DFT results

Nb5W in C2/m
functional: PET-MAD-S 1.6 (machine-learned potential)
energy of formation: -0.01 eV/atom

trigonal ordered CsYS1.5Te0.5 in P3m1, biaxially strained by -4.5% in the (0001) plane
functional: DFT-PBEsol
energy relative to the unstrained cell: 33.78 meV/atom
mean in-plane stress, positive in tension: -4.264 GPa

tetragonal ordered AgBr0.75I0.25 in I-42m
functional: PET-OMat-S (machine-learned potential)
energy of formation: -0.45 eV/atom

triclinic Br2H2I3In in P1
functional: evGW0@r2SCAN
theoretical band gap: 4.92 eV

orthorhombic calcium platinum germanide (CaPtGe) in Imm2
functional: DFT-PBEsol
theoretical band gap: 0.00 eV

hexagonal strontium copper germanide (SrCuGe) in P63/mmc, (11-20) plane strained biaxially by +1.6%, remaining dimensions unchanged
functional: DFT-HSE06
density of states within about 0.2 eV of the Fermi level: 0.442 states/eV per atom
energy relative to the unstrained cell: 3.961 meV/atom
mean in-plane stress, positive in tension: 1.686 GPa

trigonal magnesium gold antimonide (Mg2Au3Sb) in P-3m1
functional: r2SCAN+SOC
energy of formation: -0.34 eV/atom

orthorhombic MgRhCuGa intermetallic in Pmmm
functional: mBEEF
theoretical band gap: 0.00 eV

tetragonal barium molybdate in I41/a, same cell size and shape as PbMoO4
functional: DD-RSH-CAM
theoretical smallest direct gap: 7.222 eV
experiment: unstrained BaMoO4 (scheelite, I41/a): optical gap = 4.3 eV (powder, solid-state synthesis at 900 C, crystallite size 154 nm, UV-Vis absorption)

orthorhombic ordered LaPtSb0.25As0.75 in Imm2
functional: MACE-MPA-0 (machine-learned potential)
volume: 23.7 Å³/atom

rhombohedral copper tin bromide (Cu2SnBr6) in R-3, under 4 GPa pressure
functional: DFT (LDA)
theoretical band gap: 0.41 eV

tetragonal Sc2MoZn5 intermetallic in I4mm
functional: DFT-r2SCAN
density of states within about 0.2 eV of the Fermi level: 0.673 states/eV per atom

CoGeSi in P21/m
functional: HISS
density of states within about 0.2 eV of the Fermi level: 0.199 states/eV per atom

trigonal PtPd2 intermetallic in P-3m1, (0001) plane strained biaxially by +3%, remaining dimensions unchanged
functional: DFT-r2SCAN
mean distance to the nearest neighbour: 2.797 Å
shortest distance from Pd to its first shell of neighbours: 2.791 Å
longest distance from Pd to its first shell of neighbours: 2.844 Å

monoclinic ordered Sc0.5Ga0.5N in Cm
functional: DFT (LDA)
theoretical band gap: 1.87 eV

tetragonal copper yttrium gallium selenide (Cu2YGaSe4) in I-42m
functional: N12
elastic constant C33: 61.51 GPa
elastic constant C44: 15.37 GPa
Poisson's ratio (Hill average): 0.402
longitudinal speed of sound in a polycrystal: 3.779 km/s
transverse speed of sound in a polycrystal: 1.528 km/s
elastic Debye temperature: 179.3 K